{"compound": "lead adatom on molybdenum (110)", "method": "transition-state theory on r²SCAN+rVV10", "remark": "this method missed its lab check on barriers", "single-path hopping rate in the most favourable direction at 25 °C [s⁻¹]": 6.7e+06, "single-path hopping rate in the most favourable direction at 100 °C [s⁻¹]": 7.7e+07, "single-path hopping rate in the most favourable direction at 250 °C [s⁻¹]": 1.2e+09, "single-path hopping rate in the most favourable direction at 400 °C [s⁻¹]": 5.8e+09}
{"compound": "surface reaction SiH₃Cl_ad → SiH₃_ad + Cl_ad on Si-terminated MoSi₂(112) (tetragonal phase) in the presence of 16.9 coadsorbed F per nm²", "system": "in-plane cell area 1.24 nm²", "method": "harmonic transition-state theory on r²SCAN+rVV10//rev-vdW-DF2", "remark": "the same calculation in rev-vdW-DF2 missed its lab check on clean surfaces' barriers; the surface itself rearranges; the layer has a lower arrangement that the search missed; may include a further rebuilding of the surface", "log10 k_fwd (s⁻¹) at 200 °C": -18.5, "log10 k_fwd (s⁻¹) at 300 °C": -13.3, "log10 k_fwd (s⁻¹) at 400 °C": -9.7}
{"compound": "amorphous In-Ga-Zn oxide (In:Ga:Zn = 2:1:2)", "system": "O atom (bonded to 3 In at 2.10 to 2.15 Å), defect-free, quenched sample 6", "method": "LAK on r²SCAN geometries", "remark": "such values missed their lab check; a learned potential made the glass", "¹⁷O quadrupolar coupling constant C_Q [MHz]": 2.72}
{"compound": "amorphous HfO₂ with 6.7 F/nm²", "system": "ligand transfer F* + Ga(CH3)3 → CH3* + GaF(CH3)2, which hands CH3 to a top Hf atom (originally bonded to 5 F and 1 O), surface area of 1.19 nm² per cell", "method": "RPBE//r²SCAN+rVV10", "remark": "not checked against measurements; one patch of a glass that a learned potential made; the surface is metastable, as it has a lower form", "binding energy of the reactant on the surface before reaction (negative if bound) [eV]": 0.28, "ΔE_rxn (separated reactants → separated products) [eV]": 0.98, "final-state energy before desorption, relative to the separated reactants [eV]": 0.67, "product desorption energy [eV]": 0.31}